Calculated properties

gaseous CuF(dmap), name: (1-dimethylamino-2-propoxo)fluorocopper by G0W0@ωB97X-D3(BJ)//ωB97X-D3(BJ) (remark: not checked against measurements) => E$_{B}$ of occupied level 31 (numbered from the HOMO, degenerate levels grouped) 16.0 eV, E$_{B}$ of occupied level 32 (numbered from the HOMO, degenerate levels grouped) 16.0 eV, E$_{B}$ of occupied level 33 (numbered from the HOMO, degenerate levels grouped) 16.6 eV, E$_{B}$ of occupied level 34 (numbered from the HOMO, degenerate levels grouped) 16.7 eV, E$_{B}$ of occupied level 35 (numbered from the HOMO, degenerate levels grouped) 17.2 eV, E$_{B}$ of occupied level 36 (numbered from the HOMO, degenerate levels grouped) 17.4 eV